Computed values

F⁻/NH4⁺ etching of the Ge-H bond of the GeH2(SiH3)-H cluster (model for SiGe) in water, 3 additional explicit water molecules, 1 M preassociated etchant, direct pathway without adduct formation by ωB97M-V/C-PCM//B3LYP-D4 (remark: this method missed its lab check; ωB97M-V's barriers for Ge and SiGe are far above those from measured etch rates) -> ΔG‡ at 25 °C (maximum rise in G from the reactants or any prior minimum) 147.5 kJ mol⁻¹, log10 of the reaction rate per bond in 1/s from the Eyring equation at 25 °C with the preassociated etchant complex at 1 M -13.0
OH-terminated amorphous HfO2 (6.7 OH nm⁻²), Hf atom (in C4H13HfN2O; bonded to 2 N and O, and to 2 O of the surface) of the adsorbed product of the step O-Hf(NMe2)3* + H2O → O-Hf(NMe2)2(OH)* + HNMe2 (earlier: Hf(NMe2)4 binds at O-H and loses NMe2 as HNMe2), 0.84 nm⁻² coverage by r2SCAN ΔSCF on r2SCAN+rVV10 geometries (remark: its lab check passed, but had no case like this; one small patch, and a learned potential made the glass; the product may have lower forms; less sure for a transition metal in a compound) -> Hf 4f7/2 BE shift from the substrate signal -0.23 eV, initial-state contribution to the Hf 4f7/2 core-level shift relative to the substrate peak -0.46 eV, final-state contribution to the Hf 4f7/2 core-level shift relative to the substrate peak 0.23 eV
adsorbate-free monoclinic ZrO2(001) surface, ordered monolayer of the phosphonic acid C8H19O3P (R-PO(OH)2 → RPO3H* + H*, R = octyl, H* on a surface anion), 2.48 molecules/nm², 2 per cell by rev-vdW-DF2 (remark: this kind of calculation missed its lab check; protons moved, so the layer isn't quite the equation's product; includes a rearrangement of the surface) -> z_max(molecules) − z_max(uncoated surface), excluding H atoms 6.6 Å
the gas-phase dissociative ionization e⁻ + LaEt2(NH2) → LaEt2 + NH2⁺ + 2 e⁻ by PBE0-D3(BJ)//ωB97X-D3(BJ) (remark: not checked against measurements) -> reaction threshold energy from thermochemistry at 0 K 15.03 eV
aqueous-phase rupture of the Si–O linkage by the HF2⁻ ion in tin silicate modeled as the cluster SiF3-OSn(OH)3, with 3 extra explicit water molecules and 1 M etchant, via an associative route by ωB97M-V/SMD//B3LYP-D4 (remark: this method missed its lab check; includes the metal's uptake of water; the metal may hold too few waters; forms with a further bridge, which can be much lower, were left out) -> G(reactant complex) − G(separated reactants) at 25 °C -50.6 kJ mol⁻¹, Gibbs free energy of the first transition state (Si-F bond formation and 2 H transfers) relative to the separated reactants at 25 °C -36.6 kJ mol⁻¹, free-energy difference at 25 °C (first intermediate, an adduct, minus separated reactants) -62.1 kJ mol⁻¹, ΔG(TS2, 2 H transfers) vs. separated reactants at 25 °C -38.9 kJ mol⁻¹, free energy of intermediate 2 (an adduct) with respect to the isolated reactants at 25 °C -58.7 kJ mol⁻¹, ΔG(TS3) vs. separated reactants (Si–O formation, H transfer, 25 °C) -40.8 kJ mol⁻¹
AlN (space group P63mc), Sn on Al's site at the threading edge (a-type) dislocation, Burgers vector 1/3⟨11-20⟩, line along [0001], glide plane (1-100), core structure: 4 ring, one defect per 10.0 Å of line by r2SCAN meta-GGA (remark: this method missed its lab check in Si; the clean core has a lower form, which was corrected for; the core shifts or is rebuilt, so it depends on the defects' spacing) -> dislocation binding energy for a Fermi level 0.56 eV above the valence band maximum, positive if attractive 1.61 eV, dislocation binding energy for a Fermi level 3.09 eV above the valence band maximum, positive if attractive 3.37 eV
WC (space group P-6m2), interstitial P, another low site, P next to 3 C, 1.68 Å from the nearest ideal C site by r2SCAN+rVV10 on rescaled r2SCAN geometries (remark: not checked against measurements; the small cell strains the interstitial, raising its energy) -> ΔE without ZPE vs. the lowest-energy r2SCAN site (P next to 6 W and 9 C, host C off-lattice) 0.18 eV
amorphous In-Ga oxide (In:Ga = 1:5), Ga atom (bonded to 4 O; 2.82 Å from the defect) at an O vacancy holding two H (charge +2; as one H on metal and a hydroxyl; the missing O was bonded to 3 Ga; nearest metals Ga at 1.9 Å, Ga at 2.2 Å, Ga at 2.3 Å, In at 3.5 Å and Ga at 3.7 Å) by HSE06 on r2SCAN geometries (remark: such values missed their lab check; a learned potential made the glass) -> ⁷¹Ga quadrupole coupling constant (C_Q) 21.8 MHz